Calculated properties

Formula  Symmetry  Case  Method  Remark  Substitution energy [eV]
ZrMoAl₆  P4/mmm, No. 123  point defect Nb_Zr, 1-in-4 replacement  DFT-PBEsol  -  0.20
As₂Se₃  C2/m, No. 12  point defect Te_As (6-fold site), 1-in-12 replacement  vdW-DF3-opt2  doubtful  0.83
Cu2InBi2Se2O4  I4/mmm  Sn substituting for In, 1 in 4  vdW-DF3-opt1  doubtful: it includes the strain energy of another functional's geometry  0.17
ZrGe₂Si₃N₈  Imm2, No. 44  point defect O_N (next to 1 Ge and 3 Si), 1-in-16 replacement  vdW-DF-cx  doubtful: it includes the strain energy of another functional's geometry  -0.92
La₆In₂NO  Fm3̄m, No. 225  point defect Ge_In, 1-in-8 replacement  PET-MAD-S 1.6 (machine-learned potential)  -  0.17
L12 TiPt₃  Pm3̄m, No. 221  point defect W_Ti, 1-in-8 replacement  AM05  doubtful: it includes the strain energy of another functional's geometry  3.40
CaPdPtGe₂  I4̄m2, No. 119  point defect Co_Pd, 1-in-5 replacement  DFT-PBEsol  -  0.68
Mo₂Rh₃Co₃  P6̄m2, No. 187  point defect Cu_Co, 1-in-9 replacement  DFT-PBEsol  -  0.48
Sr3TiFe2O9  P-3m1  Ni substituting for Fe, 1 in 6  DFT-HSE06  doubtful: it includes the strain energy of another functional's geometry  2.29
YAsO  Cm, No. 8  point defect Cl_O, 1-in-10 replacement  DFT-HSE06  doubtful: it includes the strain energy of another functional's geometry  4.11
HfSiO4  I41/amd  Pd substituting for Hf, 1 in 8  r2SCAN+rVV10  -  13.28
BaW₂O₆  C2/m, No. 12  point defect K_Ba, 1-in-4 replacement  PET-OMAD-S (machine-learned potential)  -  2.50
Ge₂Bi₂Te₅  P1, No. 1  point defect As_Te (site 10 of 10), 1-in-20 replacement  vdW-DF3-opt2  doubtful: it includes the strain energy of another functional's geometry  0.69
TaCoNiSi3  R3m  In substituting for Si (next to 3 Co and 1 Ni), 1 in 12  PET-OMAD-S (machine-learned potential)  -  2.20
kotulskite (PdTe)  P63/mmc  Se substituting for Pd, 1 in 16  DFT-PBEsol  -  1.46
MgPt₇Ge₂Bi₂  Fmmm, No. 69  point defect Sb_Ge, 1-in-4 replacement  SG4  doubtful: it includes the strain energy of another functional's geometry  -0.07